Computed values

aluminum tantalum telluride AlTa2Te4 in P21/c, #14
functional: r2SCAN+rVV10
plasma energy ħω_p: 1.78 eV
√⟨v_F²⟩: 2.77 ×10⁵ m/s
product of electrical resistivity ρ and carrier mean free path λ: 45.7 ×10⁻¹⁶ Ω m²
smallest principal plasma frequency: 0.52 eV
largest principal plasma frequency: 2.59 eV
ρλ along the most favorable axis: 21.7 ×10⁻¹⁶ Ω m²